DFT results

When TiVC2 in P4/mmm is calculated with DFT (PBEsol), the enthalpy of formation is -0.72 eV/atom.
We ran revTPSS on SnGe in P6_3mc and found that its enthalpy of formation is 0.03 eV/atom.
When Gd2AlGe2 in C2/c is calculated with PBE+U, the enthalpy of formation is -0.71 eV/atom.
We ran PET-OMAD-S (machine-learned potential) on In8P7As in Cm and found that its enthalpy of formation is -0.10 eV/atom.